Calculated properties

SiCl3OCH(CH2N(CH3)2)(CH3) adsorbed on Ni/Si-terminated NiSi(010) (axes b < a < c) / detailed balance with unit sticking on r²SCAN+rVV10//rev-vdW-DF2 (remark: the same calculation in rev-vdW-DF2 missed its lab check on binding energies; the surface itself rearranges) / desorption rate constant at 200 °C, log10(k/s⁻¹): 2.1 / desorption rate constant at 300 °C, log10(k/s⁻¹): 5.0 / desorption rate constant at 400 °C, log10(k/s⁻¹): 6.9
AlH2(CH3) on Al/Ru-terminated RuAl(110) / detailed balance with unit sticking on rev-vdW-DF2 (remark: this method missed its lab check on binding energies; a bond is so stretched that an adsorbate may be little more than its pieces) / desorption rate constant at 200 °C, log10(k/s⁻¹): -24.9 / desorption rate constant at 300 °C, log10(k/s⁻¹): -17.8 / desorption rate constant at 400 °C, log10(k/s⁻¹): -12.8
Cu(P(CH3)3)(acac) adsorbed on Al/Cu-terminated θ-CuAl2(101), acac: acetylacetonate / detailed balance with unit sticking on r²SCAN+rVV10//rev-vdW-DF2 (remark: the same calculation in rev-vdW-DF2 missed its lab check on binding energies; some starts fell apart, so it may be short-lived) / desorption rate constant at 200 °C, log10(k/s⁻¹): -12.9 / desorption rate constant at 300 °C, log10(k/s⁻¹): -7.4 / desorption rate constant at 400 °C, log10(k/s⁻¹): -3.6
cyclo[CH2CH2CH2CH2CH2CH2CH2CH2] surface species on iridium (100) / detailed balance with unit sticking on optB88-vdW//rev-vdW-DF2 (remark: the same calculation in rev-vdW-DF2 missed its lab check on binding energies) / desorption rate constant at 200 °C, log10(k/s⁻¹): 6.0 / desorption rate constant at 300 °C, log10(k/s⁻¹): 7.8 / desorption rate constant at 400 °C, log10(k/s⁻¹): 9.0
CH3CCH adspecies on the Al termination of Ni2Al3(10-11) / detailed balance with unit sticking on rev-vdW-DF2 (remark: this method missed its lab check on binding energies) / desorption rate constant at 200 °C, log10(k/s⁻¹): -10.2 / desorption rate constant at 300 °C, log10(k/s⁻¹): -5.4 / desorption rate constant at 400 °C, log10(k/s⁻¹): -2.0
Rh(CH2CHCH2)3 on Rh(100) / detailed balance with unit sticking on rev-vdW-DF2 (remark: this method missed its lab check on binding energies; a bond is so stretched that an adsorbate may be little more than its pieces) / desorption rate constant at 200 °C, log10(k/s⁻¹): -27.8 / desorption rate constant at 300 °C, log10(k/s⁻¹): -19.8 / desorption rate constant at 400 °C, log10(k/s⁻¹): -14.2
Mo(PF3)6 on (110)-oriented tetragonal MoSi2 with a mixed Mo/Si terminating layer / detailed balance with unit sticking on optB88-vdW//rev-vdW-DF2 (remark: the same calculation in rev-vdW-DF2 missed its lab check on binding energies) / desorption rate constant at 200 °C, log10(k/s⁻¹): 9.9 / desorption rate constant at 300 °C, log10(k/s⁻¹): 11.1 / desorption rate constant at 400 °C, log10(k/s⁻¹): 12.0
CH3F on the (001) face of Al/Cu-terminated η2-CuAl in the b < c < a setting / detailed balance with unit sticking on r²SCAN+rVV10//rev-vdW-DF2 (remark: the same calculation in rev-vdW-DF2 missed its lab check on binding energies) / desorption rate constant at 200 °C, log10(k/s⁻¹): 10.6 / desorption rate constant at 300 °C, log10(k/s⁻¹): 11.3 / desorption rate constant at 400 °C, log10(k/s⁻¹): 11.7
Co(Me-amd)2 adsorbed on Al/Co-terminated CoAl(110), Me-amd: N,N'-dimethylacetamidinate / detailed balance with unit sticking on rev-vdW-DF2 (remark: this method missed its lab check on binding energies) / desorption rate constant at 400 °C, log10(k/s⁻¹): -2.8
SiCl2F2 on Si/Ti-terminated Ti5Si3(0001) / detailed balance with unit sticking on r²SCAN+rVV10//rev-vdW-DF2 (remark: the same calculation in rev-vdW-DF2 missed its lab check on binding energies; run without spin, with rev-vdW-DF2's change with spin added; the program warned about an electronic state) / desorption rate constant at 200 °C, log10(k/s⁻¹): -6.4 / desorption rate constant at 300 °C, log10(k/s⁻¹): -2.4 / desorption rate constant at 400 °C, log10(k/s⁻¹): 0.4
Al(Me-amd)(C2H5)2/NiAl(100) (Al-terminated), Me-amd: N,N'-dimethylacetamidinate / detailed balance with unit sticking on r²SCAN+rVV10//rev-vdW-DF2 (remark: the same calculation in rev-vdW-DF2 missed its lab check on binding energies; a bond is so stretched that an adsorbate may be little more than its pieces) / desorption rate constant at 200 °C, log10(k/s⁻¹): -14.7 / desorption rate constant at 300 °C, log10(k/s⁻¹): -8.2 / desorption rate constant at 400 °C, log10(k/s⁻¹): -3.7
PtI2 on Pt(111) / detailed balance with unit sticking on rev-vdW-DF2 (remark: this method missed its lab check on binding energies) / desorption rate constant at 200 °C, log10(k/s⁻¹): -29.0 / desorption rate constant at 300 °C, log10(k/s⁻¹): -21.0 / desorption rate constant at 400 °C, log10(k/s⁻¹): -15.3
C2H4 bound to the Si-terminated (210) face of HfSi (unit cell with b < c < a) / detailed balance with unit sticking on rev-vdW-DF2 (remark: this method missed its lab check on binding energies) / desorption rate constant at 200 °C, log10(k/s⁻¹): 7.2 / desorption rate constant at 300 °C, log10(k/s⁻¹): 8.6 / desorption rate constant at 400 °C, log10(k/s⁻¹): 9.5
SiFI3 on Co/Si-terminated CoSi2(110) / detailed balance with unit sticking on rev-vdW-DF2 (remark: this method missed its lab check on binding energies) / desorption rate constant at 200 °C, log10(k/s⁻¹): 6.9 / desorption rate constant at 300 °C, log10(k/s⁻¹): 8.6 / desorption rate constant at 400 °C, log10(k/s⁻¹): 9.8
PF3 adsorbed on Si-terminated Mo5Si3(110) / detailed balance with unit sticking on r²SCAN+rVV10//rev-vdW-DF2 (remark: the same calculation in rev-vdW-DF2 missed its lab check on binding energies) / desorption rate constant at 200 °C, log10(k/s⁻¹): 1.5 / desorption rate constant at 300 °C, log10(k/s⁻¹): 4.1 / desorption rate constant at 400 °C, log10(k/s⁻¹): 5.9
Al(N(CH3)2)(CH3)2 adsorbed on the Al-terminated (110) surface of D0₂₃ ZrAl3 / detailed balance with unit sticking on optB88-vdW//rev-vdW-DF2 (remark: the same calculation in rev-vdW-DF2 missed its lab check on binding energies; some starts fell apart, so it may be short-lived) / desorption rate constant at 200 °C, log10(k/s⁻¹): -0.7 / desorption rate constant at 300 °C, log10(k/s⁻¹): 2.8 / desorption rate constant at 400 °C, log10(k/s⁻¹): 5.3